r2SCAN+rVV10 gives C10H10Br6CuN2 (P-1) a magnetic moment of 0.03 μB per atom.
r2SCAN predicts that HfTi2AuN (P4/mmm) has a magnetic moment of 0.00 μB per atom.